Computed values

## hydrogenated amorphous silicon carbonitride (a-SiCN:H, 21 at.% H, Si46N32C26H28 cell), reaction Si-H + NH3 → Si-NH2 + H2 of one molecule with one Si-H bond, at one Si–H bond of length 1.49 Å chosen for a low saddle-point energy, with nearest neighbours 1 H and 3 C for the attacked atom and 1 Si for the leaving atom
r²SCAN on r²SCAN+rVV10 geometries results
remark: barely checked against measurements; the glass is a bond-switching model; other bonds change too; this glass's gap and easiest reactions may be those of defects; probably about 0.2 eV too low, to judge by coupled cluster on molecules; the highest of 2 saddles
transition-state energy relative to the gas-phase molecule and pristine glass: 1.18 eV
activation energy relative to the molecule's lowest-energy state next to the bond: 1.32 eV

## amorphous In-Zn mixed oxide with a molar In-to-Zn ratio of 1:1, In atom (bonded to 5 O and 1 H; to 6 O without the defect; 2.24 Å from the defect) at an O vacancy holding two H (charge +2; as one H on metal and a hydroxyl; the missing O was bonded to 3 In and 1 Zn; nearest metals Zn at 1.9 Å, In at 2.2 Å, In at 2.2 Å, In at 2.7 Å and Zn at 3.3 Å)
DFT (r2SCAN) results
remark: not checked against measurements; a learned potential made the glass; the structure isn't a minimum in HSE06; without the cell's charged background, about 0.2 eV higher per unit of positive charge; with the core hole its sign may differ
In 1s XPS binding energy shift (initial-state approximation) referenced to the mean of all In sites in the defect-free film: -0.03 eV
initial-state ΔBE(In 1s) vs. the same atom without the defect: 0.41 eV